First-principles data

Crystal  Case  Functional  Remark  Minimum energy thermochemically required for the reaction at 0 K [eV]
the gas-phase dissociative ionization e⁻ + Hf(NMe2)3(OMe) → Hf(NMe2)3⁺ + OCH3 + 2 e⁻  -  r²SCAN-D4//ωB97X-D3(BJ)  not checked against measurements  10.28
the gas-phase dissociative ionization e⁻ + ZrCp2Me2 → ZrCpMe2⁺ + Cp + 2 e⁻  -  ωB97M-V//ωB97X-D3(BJ)  not checked against measurements  10.28
the gas-phase dissociative ionization e⁻ + NiFCl → NiF + Cl⁺ + 2 e⁻  -  ωB97M-V//ωB97X-D3(BJ)  not checked against measurements  17.12
electron-induced dipolar dissociation of gaseous CH$_2$FCF$_2$ into H⁻ and C$_2$HF$_3$⁺  parent molecule: 1,1,2-trifluoroethyl radical  PBE0-D3(BJ)//ωB97X-D3(BJ)  not checked against measurements  11.05